Calculated properties

Calculations on tetragonal V3Al [#123] with DFT (r2SCAN) yield a Debye temperature derived from elastic moduli of 526.0 K.
Calculations on orthorhombic C10H10Ru [#62] with r2SCAN+D3(BJ) yield an electron effective mass of 1.35 m₀.
Calculations on tetragonal FeRhAl2 [#123] with SevenNet-0 (machine-learned potential) yield a volume per atom of 12.7 Å^3/atom.
With AM05, we obtain for monoclinic SnSi4O9 [#5] (at 1.5 GPa) a calculated band gap of 3.48 eV.